DFT results

## Au₂NbTa₂ [I4/mmm]
r²SCAN results
reflectivity at 450 nm: 55 %
reflectivity at 550 nm: 51 %
reflectivity at 633 nm: 51 %
reflectivity at 650 nm: 51 %

## CaScAu4Al2 [R-3m]
r²SCAN results
reflectivity at 450 nm: 53 %
reflectivity at 550 nm: 60 %
reflectivity at 633 nm: 68 %
reflectivity at 650 nm: 68 %

## Zn₃AuZr [P2₁/m]
r²SCAN results
reflectivity at 450 nm: 50 %
reflectivity at 550 nm: 47 %
reflectivity at 633 nm: 53 %
reflectivity at 650 nm: 55 %

## InPtSc [P6̄2m]
r²SCAN results
reflectivity at 450 nm: 48 %
reflectivity at 550 nm: 60 %
reflectivity at 633 nm: 55 %
reflectivity at 650 nm: 55 %

## Co₅PaP₂ [Immm]
r²SCAN results
reflectivity at 450 nm: 54 %
reflectivity at 550 nm: 60 %
reflectivity at 633 nm: 59 %
reflectivity at 650 nm: 59 %

## Zr₄Hf₃P₈ [C2/m]
r²SCAN results
reflectivity at 450 nm: 35 %
reflectivity at 550 nm: 39 %
reflectivity at 633 nm: 44 %
reflectivity at 650 nm: 44 %

## Ir₄Ba₃Si₁₆ [I4/mmm]
r²SCAN results
reflectivity at 450 nm: 41 %
reflectivity at 550 nm: 47 %
reflectivity at 633 nm: 50 %
reflectivity at 650 nm: 51 %

## In₃Cu₂NiZrSc₂ [Amm2]
r²SCAN results
reflectivity at 450 nm: 50 %
reflectivity at 550 nm: 54 %
reflectivity at 633 nm: 57 %
reflectivity at 650 nm: 57 %

## MgTiRhIr [F-43m]
r²SCAN results
reflectivity at 450 nm: 49 %
reflectivity at 550 nm: 50 %
reflectivity at 633 nm: 50 %
reflectivity at 650 nm: 50 %

## clathrate-II Na₂CsSi₁₇
r²SCAN results
reflectivity at 450 nm: 37 %
reflectivity at 550 nm: 30 %
reflectivity at 633 nm: 23 %
reflectivity at 650 nm: 22 %

## InVSc₂C [P4/mmm]
r²SCAN results
reflectivity at 450 nm: 48 %
reflectivity at 550 nm: 48 %
reflectivity at 633 nm: 47 %
reflectivity at 650 nm: 47 %

## Sc₄CBi₂N [P3̄m1]
r²SCAN results
reflectivity at 450 nm: 48 %
reflectivity at 550 nm: 50 %
reflectivity at 633 nm: 57 %
reflectivity at 650 nm: 57 %